First-principles data

sulvanite-type Cu3VTe4 (space group P-43m), valence-band holes / r²SCAN + spin-orbit coupling (remark: The undoped crystal's own electrons and holes change the coefficient by 10 μV/K or more up to 10¹⁸ per cm³ at 600 K and up to 10¹⁹ at 900 K, and the second set's often at heavier doping and lower temperature too. Those values hang on the gap, and on giving electrons and holes the same relaxation time. r2SCAN usually makes a gap too narrow. HSE06 gives these bands a gap of 1.00 eV) / 900 K Seebeck coefficient when doped to 1e+18 carriers per cubic centimeter: 293 uV/K / 900 K Seebeck coefficient when doped to 1e+19 carriers per cubic centimeter: 348 uV/K / 900 K Seebeck coefficient when doped to 1e+20 carriers per cubic centimeter: 251 uV/K / 900 K Seebeck coefficient when doped to 1e+21 carriers per cubic centimeter: 107 uV/K
Zr3Zn3C (space group Fd-3m) / DFT-r2SCAN / mean coefficient of linear thermal expansion at 100 K: 6.4 ×10⁻⁶ K⁻¹ / mean coefficient of linear thermal expansion at 200 K: 9.0 ×10⁻⁶ K⁻¹ / mean coefficient of linear thermal expansion at 300 K: 9.9 ×10⁻⁶ K⁻¹ / mean coefficient of linear thermal expansion at 400 K: 10.4 ×10⁻⁶ K⁻¹ / mean coefficient of linear thermal expansion at 500 K: 10.6 ×10⁻⁶ K⁻¹ / mean coefficient of linear thermal expansion at 700 K: 10.9 ×10⁻⁶ K⁻¹